First-principles data

Calculations on BeC$_{2}$ (space group P4$_{2}$/mnm) with rev-vdW-DF2 yield a lowest optical phonon frequency at Γ (imaginary shown as negative) of -425.3 1/cm. Calculations on TiNbMoAl (space group P4mm) (+3.6% shear deformation between [001] and [110]) with r2SCAN yield a lowest optical phonon frequency at Γ (imaginary shown as negative) of 156.1 1/cm. Calculations on WCu$_{2}$ (space group I4/mmm) with PET-OMat-S (machine-learned potential) yield a lowest optical phonon frequency at Γ (imaginary shown as negative) of 130.8 1/cm. With r2SCAN+rVV10, we obtain for BN (space group P-6m2) (+1% uniaxial strain along [0001]) a lowest optical phonon frequency at Γ (imaginary shown as negative) of 52.18 1/cm. With PBEsol, we obtain for AuAl (space group P2$_{1}$3) a lowest optical phonon frequency at Γ (imaginary shown as negative) of 45.06 1/cm. With rVV10, we obtain for Li2TiI6 (space group R-3) (on the lattice of Li2HfI6) a lowest optical phonon frequency at Γ (imaginary shown as negative) of 45.04 1/cm. Calculations on Mn2N (space group P63/mmc) (at 4 GPa) with PET-OMat-S (machine-learned potential) yield a lowest optical phonon frequency at Γ (imaginary shown as negative) of 170.2 1/cm. Calculations on ReK<sub>2</sub>RbO<sub>4</sub> (space group I-4) with HSE06 yield a lowest optical phonon frequency at Γ (imaginary shown as negative) of 70.51 1/cm. With HISS, we obtain for Ni$_{6}$SiSb (space group P4/mmm) a lowest optical phonon frequency at Γ (imaginary shown as negative) of 123.2 1/cm. Calculations on pseudobrookite-type MgTi$_{2}$O$_{5}$ with SevenNet-l3i5 (machine-learned potential) yield a lowest optical phonon frequency at Γ (imaginary shown as negative) of 110.3 1/cm. With MEAM (force field), we obtain for L12-ordered Fe$_{3}$Pt (under biaxial strain of -2.4% in the (110) plane) a lowest optical phonon frequency at Γ (imaginary shown as negative) of 141.0 1/cm. Calculations on Mo2Ru3Ag2Rh (space group Amm2) with PBEsol yield a lowest optical phonon frequency at Γ (imaginary shown as negative) of 73.29 1/cm, a total EPC strength λ of 0.437 and an electron mean free path λ (300 K) of 5.388 nm.